DFT results

r2SCAN+U+rVV10 predicts that Br<sub>8</sub>MnPb<sub>2</sub>Sn in #10 has an electron band mass of 1.10 m₀. r2SCAN meta-GGA predicts that AlHfIrRu in #216 has a conduction-band density-of-states effective mass of 2.2 m₀, a N<sub>C</sub> (300 K) of 8.3e+19 per cm³, an energy difference between the first and second conduction bands of 0.00 eV, an effective hole mass of 0.15 m₀, a hole DOS effective mass of 0.46 m₀ and a VB effective density of states at 300 K of 7.8e+18 per cm³. r2SCAN meta-GGA predicts that Ca<sub>2</sub>Ga<sub>3</sub>Ni<sub>2</sub> in #12 has a bulk modulus of 75 GPa. r2SCAN meta-GGA gives Sr2Mg4GaSn3 in P-4m2 a mean atomic volume of 27.0 Å^3/atom. r2SCAN meta-GGA predicts that Al<sub>2</sub>Mg in #194 has a mean ε2 over 800–2500 nm (interband only, no Drude term) of 100. r2SCAN+rVV10 predicts that C24H16O4 in C2 has a formation enthalpy of -0.13 eV per atom. r2SCAN meta-GGA gives the 119Sn Mössbauer resonance in AuPd<sub>3</sub>Sn<sub>2</sub> in #26 an average Mössbauer isomer shift (IS) referenced to CaSnO<sub>3</sub> or SnO<sub>2</sub> of 1.62 mm/s. r2SCAN with spin–orbit coupling predicts that AuBiS<sub>2</sub> in #1 has a SOC-induced valence-band spin splitting of 40 meV, an energy separation of the spin-split conduction bands of 280 meV and a conduction-band spin-splitting constant α of 1.5 eV Å.